Within r²SCAN, RhMg2Y (Cmcm) is found to have a reflectivity at 450 nm of 51 %, a reflectivity at 550 nm of 56 %, a reflectivity at 633 nm of 54 % and a reflectivity at 650 nm of 54 %.
Rh6BaGe3Si (P-6m2) was studied in r²SCAN, where its reflectivity at 450 nm equals 49 %, its reflectivity at 550 nm equals 54 %, its reflectivity at 633 nm equals 57 % and its reflectivity at 650 nm equals 57 %.
Within r²SCAN, Au2PtPd3 (P4/mmm) is found to have a reflectivity at 450 nm of 58 %, a reflectivity at 550 nm of 64 %, a reflectivity at 633 nm of 68 % and a reflectivity at 650 nm of 69 %.
Within r²SCAN, RuSi (Immm) is found to have a reflectivity at 450 nm of 42 %, a reflectivity at 550 nm of 39 %, a reflectivity at 633 nm of 38 % and a reflectivity at 650 nm of 37 %.
Ga4Zn5Ag2 (C2/m) was studied in r²SCAN, where its reflectivity at 450 nm equals 81 %, its reflectivity at 550 nm equals 79 %, its reflectivity at 633 nm equals 80 % and its reflectivity at 650 nm equals 80 %.
ScZr4Ru5 (P4/mmm) was studied in r²SCAN, where its reflectivity at 450 nm equals 47 %, its reflectivity at 550 nm equals 47 %, its reflectivity at 633 nm equals 54 % and its reflectivity at 650 nm equals 55 %.
Within r²SCAN, Rh6BSb2 (C2/m) is found to have a reflectivity at 450 nm of 59 %, a reflectivity at 550 nm of 64 %, a reflectivity at 633 nm of 67 % and a reflectivity at 650 nm of 67 %.
Within r²SCAN, IrNiYLa (Amm2) is found to have a reflectivity at 450 nm of 55 %, a reflectivity at 550 nm of 58 %, a reflectivity at 633 nm of 57 % and a reflectivity at 650 nm of 58 %.
Within r²SCAN, Ni2MoSi2 (P4/mbm) is found to have a reflectivity at 450 nm of 54 %, a reflectivity at 550 nm of 48 %, a reflectivity at 633 nm of 43 % and a reflectivity at 650 nm of 43 %.
Au2Ca (Imma) was studied in r²SCAN, where its reflectivity at 450 nm equals 53 %, its reflectivity at 550 nm equals 55 %, its reflectivity at 633 nm equals 48 % and its reflectivity at 650 nm equals 47 %.
Within r²SCAN, Ni5HfP4 (Immm) is found to have a reflectivity at 450 nm of 45 %, a reflectivity at 550 nm of 50 %, a reflectivity at 633 nm of 49 % and a reflectivity at 650 nm of 49 %.
Within r²SCAN, PtNiP (P21/m) is found to have a reflectivity at 450 nm of 45 %, a reflectivity at 550 nm of 47 %, a reflectivity at 633 nm of 54 % and a reflectivity at 650 nm of 55 %.
Ba2MgAu4In3 (P-4m2) was studied in r²SCAN, where its reflectivity at 450 nm equals 61 %, its reflectivity at 550 nm equals 66 %, its reflectivity at 633 nm equals 63 % and its reflectivity at 650 nm equals 64 %.
BaLa2Te3 (Immm) was studied in r2SCAN+rVV10, where its reflectivity at 450 nm equals 18 %, its reflectivity at 550 nm equals 9 %, its reflectivity at 633 nm equals 15 % and its reflectivity at 650 nm equals 18 %.
GaPdYb (Pnma) was studied in r²SCAN, where its reflectivity at 450 nm equals 52 %, its reflectivity at 550 nm equals 58 %, its reflectivity at 633 nm equals 60 % and its reflectivity at 650 nm equals 62 %.
Within r²SCAN, AlInSr (Pnma) is found to have a reflectivity at 450 nm of 60 %, a reflectivity at 550 nm of 63 %, a reflectivity at 633 nm of 57 % and a reflectivity at 650 nm of 56 %.